Calculations on Re substituting for Mn in MnPt$_4$PdAs (P4/mmm, #123) (substituted fraction x = 1/4) with DFT (PBEsol) yield a substitution energy E$_{sub}$ of 1.66 eV.

With rVV10, we obtain for Pt substituting for Se (site 2 of 2) in 2H ε-gallium selenide (substituted fraction x = 1/16) a substitution energy E$_{sub}$ of 1.37 eV.

Calculations on Sn substituting for Al in SrAl2Te4 (Cccm) (1 in 8) with DFT (PBEsol) yield a substitution energy E$_{sub}$ of 1.18 eV.

With MACE-MPA-0 (machine-learned potential), we obtain for Cu substituting for Cr in CrWN2 (Cm) (1 in 8) a substitution energy E$_{sub}$ of 1.24 eV.

Calculations on Au substituting for Pt in Ca$_2$PtSi (R3m, #160) (substituted fraction x = 1/7) with DFT-LDA (remark: doubtful: it includes the strain energy of another functional's geometry) yield a substitution energy E$_{sub}$ of 0.93 eV.

Calculations on Rh substituting for Ti in C54 TiSi2 (Fddd) (1 in 12) with r2SCAN meta-GGA yield a substitution energy E$_{sub}$ of 0.70 eV.

Calculations on Si substituting for Ga in In$_2$Ga$_2$AlSb$_5$ (I$\bar{4}$m2, #119) (substituted fraction x = 1/6) with r2SCAN meta-GGA (remark: doubtful) yield a substitution energy E$_{sub}$ of 1.56 eV.

With r2SCAN meta-GGA, we obtain for S substituting for O (next to 1 V) in CaV$_2$O$_5$ (Pmmn, #59) (substituted fraction x = 1/20) (remark: not the ground state) a substitution energy E$_{sub}$ of 3.20 eV.